According to r2SCAN ΔSCF on r2SCAN+rVV10 geometries, a Br atom (bonded to Si of the surface) of reacted HBr (split into Br (on Si) and H (on Si)) on bare NiSi(010), in the setting Pnma, whose b is the shortest axis (coverage 0.89 per nm²) (remark: its lab check passed, but had no case like this; the thin slab distorts; the surface is metastable, as it has a lower form; other products may be lower) has a Br 3d5/2 BE (vs. EF, one-point calibration to experiment) of 68.82 eV.
At the PBEsol ΔSCF on r2SCAN+rVV10 geometries level, a Br atom (bonded to Ti; one of 4 alike) of gaseous titanium tetrabromide (TiBr4) (isolated, in vacuum) shows an EB(Br 3d5/2) (E_vac = 0, calibrated to one experimental line) of 76.05 eV and an EB(Br 3d5/2) − EB(Br 3d5/2, Br bonded to H in HBr gas) of -1.31 eV.
According to r2SCAN ΔSCF on r2SCAN+rVV10 geometries, a Br atom (bonded to 3 Mo of the surface) of reacted HBr (split into Br (on Mo) and H (on Mo)) on pristine Mo(110) (adsorption density 0.89 nm⁻²) (remark: other products may be lower) has a Br 3d5/2 BE (vs. EF, one-point calibration to experiment) of 69.69 eV.
According to r2SCAN ΔSCF on r2SCAN+rVV10 geometries, a Br atom (in BBr2; bonded to B, and to Cu of the surface) of reacted BBr3 (split into BBr2 (on Cu) and Br (on Cu)) on pristine Cu(111) (adsorption density 1.14 nm⁻²) (remark: its lab check passed, but had no case like this; other products may be lower) has a Br 3d5/2 BE (vs. EF, one-point calibration to experiment) of 69.26 eV.
At the r2SCAN ΔSCF on r2SCAN+rVV10 geometries level, a Br atom (no bond to the surface; accepting 2 H bonds from O) of reacted HBr (split into Br (with no bond to the surface) and H (on O)) on TiN(111), with a full layer of O in the places of the next N, and H on one O in three (coverage 1.08 per nm²) (remark: its lab check passed, but had no case like this; an idealized termination; other products may be lower) shows a Br 3d5/2 BE (vs. EF, one-point calibration to experiment) of 67.96 eV.
At the PBEsol ΔSCF on r2SCAN+rVV10 geometries level, a Br atom (bonded to 2 Ru of the surface) of reacted SiBr4 (split into BrSi (on Ru), 2 × Br (on Al and Ru) and Br (on Ru)) on bare RuAl(110) (coverage 1.00 per nm²) (remark: its lab check passed, but had no case like this; other products may be lower) shows a Br 3d5/2 BE (vs. EF, one-point calibration to experiment) of 69.04 eV.
According to RPBE ΔSCF on r2SCAN+rVV10 geometries, a Br atom (bonded to Si and Co of the surface; one of 2 alike) of reacted Br2 (split into 2 × Br (on Co and Si)) on CoSi₂(111) (bare, Si-Co-Si termination) (adsorption density 0.91 nm⁻²) (remark: its lab check passed, but had no case like this; other products may be lower) has a Br 3d5/2 BE (vs. EF, one-point calibration to experiment) of 69.02 eV.
According to PBEsol ΔSCF on r2SCAN+rVV10 geometries, a Br atom (bonded to Ir of the surface; one of 2 alike) of reacted Br2 (split into 2 × Br (on Ir)) on p(2×2)-O/Ir(111) (0.25 ML, fcc hollow) (adsorption density 0.98 nm⁻²) (remark: other products may be lower) has a Br 3d5/2 BE (vs. EF, one-point calibration to experiment) of 67.50 eV.
According to PBEsol ΔSCF on r2SCAN+rVV10 geometries, a Br atom (bonded to Hf of the surface; accepting an H bond from O) of reacted HfBr4 (split into Br3Hf (on Hf and O) and Br (on Hf)) on hydroxylated monoclinic HfO₂(1̄11) surface (2.3 terminal OH/nm², 2.3 bridging OH/nm²) (adsorption density 0.76 nm⁻²) (remark: its lab check passed, but had no case like this; other products may be lower) has a binding energy Eb of the bromine 3d5/2 level with respect to the vacuum level of the surface without adsorbates (calibrated to one measured line) of 73.14 eV.
According to PBEsol ΔSCF on r2SCAN+rVV10 geometries, a Br atom (bonded to 3 Ru of the surface) of reacted Br2 (split into 2 × Br (on Ru)) on Ru(0001) slab with H adatoms in threefold fcc sites at full monolayer coverage (adsorption density 0.99 nm⁻²) (remark: other products may be lower) has a Br 3d5/2 BE (vs. EF, one-point calibration to experiment) of 69.15 eV.
According to RPBE ΔSCF on r2SCAN+rVV10 geometries, a Br atom (bonded to Ti, and to Al of the surface; one of 4 alike) of intact adsorbed TiBr4 on bare NiAl(110) (coverage 1.08 per nm²) (remark: its lab check passed, but had no case like this) has a Br 3d5/2 BE (vs. EF, one-point calibration to experiment) of 69.03 eV.
According to PBEsol ΔSCF on r2SCAN+rVV10 geometries, a Br atom (bonded to Hf; accepting an H bond from O; one of 4 alike) of intact adsorbed HfBr4 on OH-terminated amorphous SiO₂ (4.1 OH nm⁻²) (adsorption density 0.69 nm⁻²) (remark: its lab check passed, but had no case like this; one small patch, and a learned potential made the glass; the surface is metastable, as it has a lower form) has a binding energy Eb of the bromine 3d5/2 level with respect to the vacuum level of the surface without adsorbates (calibrated to one measured line) of 74.45 eV.